DFT results

formula & space group & case & theory & result & lab value \\
\hline
Cs$_2$AlGaS$_4$ & C2, #5 & - & r²SCAN & bulk modulus 17 GPa & - \\
SnGeO$_4$ & Cmmm, #65 & - & PBE+U & calculated widest gap near the Fermi level 0.369 eV; calculated gap between filled and empty levels 0.369 eV & - \\
Bi$_2$InSbTe$_6$ & Cm, #8 & - & LDA & calculated smallest direct gap 0.566 eV & - \\
beta-silicon nitride & P6$_3$/m, #176 & substitutional C impurity at the N site (site 1 of 2), 1/16 substitution & PBEsol & calculated widest gap near the Fermi level 2.466 eV; calculated gap between filled and empty levels 0.284 eV & undoped Si3N4 (amorphous): band gap = 5.0 eV (stoichiometric) \\
PdNiSi$_2$ & Pmn2$_1$, #31 & (010) slab, thickness t = 16.1 Å & LDA & density of states within about 0.2 eV of the Fermi level 0.401 states/eV per atom & - \\
Ti$_2$VC$_3$ & Immm, #71 & (001) slab, thickness t = 18.0 Å & rev-vdW-DF2 & work function 3.9 eV & - \\
Mo$_4$GaS$_8$ & F$\bar{4}$3m, #216 & (001) slab, thickness t = 14.5 Å & r²SCAN+D3(BJ)-ATM & density of states within about 0.2 eV of the Fermi level 0.263 states/eV per atom; spin polarisation near the Fermi level -43.80 %; largest spin moment on one atom 0.179 μB & - \\
zinc-blende SiSn & - & neutral vacant Sn site, simulation box of 32 atoms & PBEsol & mean outward shift of the defect site's first shell of neighbours -0.711 Å; largest shift of a host atom 0.711 Å & - \\